NbReSi4 (No. 65)
functional: r2SCAN meta-GGA
volume: 13.6 Å³/atom

Ca2GeN4Zr (No. 82)
functional: r2SCAN meta-GGA
density: 4.19 g/cm³
energy above competing phases: 172 meV/atom
cohesive energy: 5.22 eV/atom

Be2FeAlO4 (P-3m1)
functional: r2SCAN+U
bulk modulus: 201 GPa

BCNiY (No. 129)
functional: r2SCAN+rVV10
calculated band gap: 0.00 eV
expt.: band gap = 0 eV (a metal, no gap)

GeTiZn (No. 194)
functional: r2SCAN meta-GGA
formation energy: -0.23 eV/atom

BCsH4O4 (No. 82)
functional: DFT (PBE)
magnetic moment: 0.00 μB/atom

BiCaNi (No. 62)
functional: r2SCAN meta-GGA
volume: 22.1 Å³/atom

rubidium magnesium hydride (RbMgH3) (No. 221)
functional: r2SCAN meta-GGA
shear modulus: 33.4 GPa
Young's modulus: 77 GPa